DFT results

## Ga-Zn-O in the amorphous phase (Ga:Zn at. ratio 5:1), O atom (bonded to 2 Ga and 1 Zn; 2.80 Å from the defect) at interstitial H (charge +1; as a hydroxyl; nearest metals Ga at 2.5 Å, Ga at 2.5 Å, Zn at 2.6 Å, Zn at 2.9 Å and Ga at 3.1 Å)
HSE06 on r2SCAN geometries results
remark: such values missed their lab check; a learned potential made the glass
quadrupole coupling C_Q of ¹⁷O: 5.53 MHz

## low-density amorphous structure of InGaZnO4 at 5.24 grams per cubic centimetre, O atom (bonded to 1 In, 1 Ga and 2 Zn; 2.57 Å from the defect) at interstitial H (charge -1; as H on metal; nearest metals Ga at 1.5 Å, Zn at 2.7 Å, Ga at 2.8 Å, Ga at 3.0 Å and In at 3.0 Å)
LAK on r2SCAN geometries results
remark: such values missed their lab check; a learned potential made the glass; usually not the lowest form at this charge
quadrupole coupling C_Q of ¹⁷O: -3.73 MHz

## a-In–Ga–Zn–O with cation ratio In:Ga:Zn = 1:1:4, O atom (bonded to 1 Ga and 2 Zn; 3.98 Å from the defect) at an O vacancy holding one H (charge -1; as H on metal; the missing O was bonded to 1 In and 3 Zn; nearest metals Zn at 1.6 Å, Zn at 1.8 Å, In at 2.0 Å, Zn at 2.1 Å and Zn at 3.5 Å)
r²SCAN results
remark: such values missed their lab check; a learned potential made the glass; it may ionize in a larger cell; metals trap two of the electrons, and in HSE06 such forms are almost never as stable as charge +1
quadrupole coupling C_Q of ¹⁷O: 5.36 MHz
field-gradient asymmetry η: 0.31

## a-In–Ga–Zn–O with cation ratio In:Ga:Zn = 5:1:3, O atom (bonded to 2 In and 1 Ga; 3.73 Å from the defect) at interstitial H (charge -1; as a hydroxyl; nearest metals Zn at 2.6 Å, In at 2.8 Å, In at 2.9 Å, In at 3.1 Å and In at 3.1 Å)
r²SCAN results
remark: such values missed their lab check; a learned potential made the glass; metals trap two of the electrons, and in HSE06 such forms are almost never as stable as charge +1; includes a lasting rearrangement of the glass
quadrupole coupling C_Q of ¹⁷O: 4.27 MHz
field-gradient asymmetry η: 0.61

## a-In–Ga–Zn–O with cation ratio In:Ga:Zn = 1:4:1, O atom (bonded to 2 Ga and 1 Zn; 2.51 Å from the defect) at interstitial H (charge -1; as a hydroxyl; nearest metals Ga at 2.4 Å, In at 2.4 Å, Ga at 2.6 Å, Ga at 2.7 Å and Ga at 3.3 Å)
LAK on r2SCAN geometries results
remark: such values missed their lab check; a learned potential made the glass; metals trap two of the electrons, and in HSE06 such forms are almost never as stable as charge +1; includes a lasting rearrangement of the glass
quadrupole coupling C_Q of ¹⁷O: 4.70 MHz

## amorphous In-Zn oxide (In:Zn = 1:3), O atom (bonded to 1 In and 3 Zn; to 2 In and 2 Zn without the defect; 2.42 Å from the defect) at an O vacancy (charge 0; the missing O was bonded to 1 In and 3 Zn; nearest metals In at 1.7 Å, Zn at 1.8 Å, Zn at 1.9 Å, Zn at 2.3 Å and Zn at 3.4 Å)
LAK on r2SCAN geometries results
remark: such values missed their lab check; a learned potential made the glass
quadrupole coupling C_Q of ¹⁷O: -1.07 MHz

## a-In–Ga–Zn–O with cation ratio In:Ga:Zn = 10:1:1, O atom (bonded to 4 In; 3.55 Å from the defect) at an O vacancy (charge +2; the missing O was bonded to 3 In; nearest metals In at 1.7 Å, In at 2.3 Å, In at 2.4 Å, In at 3.1 Å and In at 3.3 Å)
r²SCAN results
remark: such values missed their lab check; a learned potential made the glass; includes a lasting rearrangement of the glass
quadrupole coupling C_Q of ¹⁷O: 0.69 MHz
field-gradient asymmetry η: 0.33

## a-In–Ga–Zn–O with cation ratio In:Ga:Zn = 1:3:6, O atom (bonded to 1 In, 1 Ga and 2 Zn; 3.90 Å from the defect) at interstitial H (charge -1; as a hydroxyl; nearest metals Zn at 2.4 Å, Ga at 2.4 Å, Zn at 2.6 Å, Ga at 2.9 Å and Zn at 3.2 Å)
LAK on r2SCAN geometries results
remark: such values missed their lab check; a learned potential made the glass; it may ionize in a larger cell; metals trap two of the electrons, and in HSE06 such forms are almost never as stable as charge +1
quadrupole coupling C_Q of ¹⁷O: -2.34 MHz

## amorphous In-Ga-Zn oxide (In:Ga:Zn = 2:1:1), O atom (bonded to 1 Ga and 2 Zn; 3.28 Å from the defect) at interstitial H (charge -1; as a hydroxyl; nearest metals In at 2.4 Å, In at 2.6 Å, Zn at 2.6 Å, In at 2.6 Å and In at 3.3 Å)
r²SCAN results
remark: such values missed their lab check; a learned potential made the glass; it may ionize in a larger cell; metals trap two of the electrons, and in HSE06 such forms are almost never as stable as charge +1
quadrupole coupling C_Q of ¹⁷O: 5.32 MHz
field-gradient asymmetry η: 0.42

## amorphous In-Ga-Zn oxide (In:Ga:Zn = 3:1:2), O atom (bonded to 2 In, 1 Ga and 1 Zn at 1.90 to 2.15 Å), defect-free, quenched sample 3
LAK on r2SCAN geometries results
remark: such values missed their lab check; a learned potential made the glass
quadrupole coupling C_Q of ¹⁷O: 1.34 MHz

## amorphous In-Ga oxide (In:Ga = 1:2), O atom (bonded to 3 In and 1 Ga; 3.44 Å from the defect) at interstitial H (charge -1; as H on metal; nearest metals Ga at 1.8 Å, In at 1.9 Å, In at 2.7 Å, Ga at 2.9 Å and Ga at 3.4 Å)
LAK on r2SCAN geometries results
remark: such values missed their lab check; a learned potential made the glass; usually not the lowest form at this charge
quadrupole coupling C_Q of ¹⁷O: 1.55 MHz

## amorphous In-Ga-Zn oxide (In:Ga:Zn = 2:1:3), O atom (bonded to 2 In and 1 Ga at 1.85 to 2.24 Å), defect-free, quenched sample 2
LAK on r2SCAN geometries results
remark: such values missed their lab check; a learned potential made the glass
quadrupole coupling C_Q of ¹⁷O: 4.36 MHz